First-principles data

formula	symmetry	system	method	remark	result
In3S4	Fd-3m	Ni substituting for In (4-fold site), 8.33% Ni	PBEsol+DMFT	-	max. long-lived d moment (PM state) 0.261 μ_B; maximum instantaneous local moment of a d shell 1.027 μ_B
cubic Laves phase Ni2Sc	-	zinc dopant on a nickel site, doped with 25% zinc	PBEsol+DMFT	-	max. long-lived d moment (PM state) 0.035 μ_B; maximum instantaneous local moment of a d shell 1.001 μ_B
Co3Ag2Al	C2/m	(100) surface, 8.1 Å film	PBEsol+DMFT	-	max. long-lived d moment (PM state) 1.347 μ_B; maximum instantaneous local moment of a d shell 1.740 μ_B; m*/m_band 3.693
NbO4W	I4_1md	neutral niobium vacancy defect, 36 atoms/cell	PBEsol+DMFT	-	max. long-lived d moment (PM state) 0.132 μ_B; maximum instantaneous local moment of a d shell 1.447 μ_B
FePd4Pt4	I4/mmm	-	PBEsol+DMFT	-	max. long-lived d moment (PM state) 2.966 μ_B; maximum instantaneous local moment of a d shell 3.096 μ_B
Al2FeLaO6	R3	fluorine dopant on an oxygen site (site 1 of 2), doped with 16.7% fluorine	PBEsol+DMFT	not the ground state	max. long-lived d moment (PM state) 3.869 μ_B; maximum instantaneous local moment of a d shell 3.887 μ_B
MoO12W4	I4/mmm	neutral tungsten vacancy defect, 34 atoms/cell	PBEsol+DMFT	-	max. long-lived d moment (PM state) 1.853 μ_B; maximum instantaneous local moment of a d shell 2.193 μ_B
Ge2MnPdSr	I-4m2	-	PBEsol+DMFT	-	max. long-lived d moment (PM state) 2.997 μ_B; maximum instantaneous local moment of a d shell 3.286 μ_B